At the HSE06+D3(BJ) level, H2InCl5 in P1 shows a calculated band gap E_g of 4.75 eV.
At the HSE06+D3(BJ) level, a sheet of Fe3GeTe2 (FGT) in P63/mmc (layer number N = 1) shows a calculated band gap E_g of 0.00 eV.
At the r2SCAN level, a neutral carbon vacancy (next to 1 Si and 3 Ti) in TiSi2NbC4 in P3m1 (32 atoms per supercell, pure elements as reference) shows a formation enthalpy of 1.37 eV.
At the GAM level, an antimony dopant on a selenium site in K5CoSeO2 in P4/mmm (1 of 4 replaced) shows a net spin magnetization integrated over the cell of 9 μB and a maximum local spin moment of 2.001 μB.